Simulation summary

- ordered Mg₀.₃₇₅Cd₀.₆₂₅S (R3m): HSE calculated largest gap near E_F 2.677 eV, calculated energy gap between occupied and unoccupied states 2.677 eV
- magnesium beryllium cadmium telluride (Mg₂BeCd₃Te₆) (P3m1), Sb substituting for Te (Sb_{Te}) (site 3 of 6), 4.17% Sb doping: GGA-PBEsol (remark: doubtful: the moment doesn't fit the electron count, so bands are partly filled on this k-mesh) calculated largest gap near E_F 0.910 eV, calculated energy gap between occupied and unoccupied states 0.000 eV
- MgGeNb₂O₈ (Cm), neutral O vacancy defect (Vac_{O}) (site 6 of 8), 36-atom supercell: PBEsol0 calculated largest gap near E_F 3.764 eV, calculated energy gap between occupied and unoccupied states 3.764 eV
- ordered In₀.₈₇₅Ga₀.₁₂₅Se₀.₆₂₅S₀.₃₇₅ (P3m1), neutral Se vacancy defect (Vac_{Se}) (site 2 of 5), 48-atom supercell: r²SCAN+D3(BJ) calculated largest gap near E_F 0.829 eV, calculated energy gap between occupied and unoccupied states 0.829 eV
- lithium silver bismuth chloride (LiAg₂BiCl₆) (R3), neutral Li on the Ag site (Li_{Ag}) (site 1 of 2), 30-atom supercell: HSE calculated largest gap near E_F 4.215 eV, calculated energy gap between occupied and unoccupied states 4.215 eV
- ordered BiSbS₁.₅Se₁.₅, sheet: HSE12s calculated largest gap near E_F 1.542 eV, calculated energy gap between occupied and unoccupied states 1.542 eV
- SrGeN2 (P21/c), neutral Ge vacancy, 32-atom cell: DD-r²SCANH calculated largest gap near E_F 2.200 eV, calculated energy gap between occupied and unoccupied states 2.200 eV, net spin magnetic moment per cell 4 μ_B, highest spin moment of any atom 0.681 μ_B
- hexagonal gadolinium indate, N substituting for O (N_{O}) (site 4 of 4), 1 of 18 replaced: PBE0 (remark: doubtful) calculated largest gap near E_F 3.205 eV